| compound | space group | theory | theoretical least direct gap [eV] | theoretical band gap with spin-orbit coupling [eV] |
|---|---|---|---|---|
| ZrP2S7 | #70 | HSE06 | 2.54 | 2.50 |